| Formula | Symmetry | Case | Functional | Maximum local spin moment [μB] |
|---|---|---|---|---|
| KMnBiCl6 | P312 | ↑↓↑↓ spin stacking of (0001) planes | BEEF-vdW | 4.484 |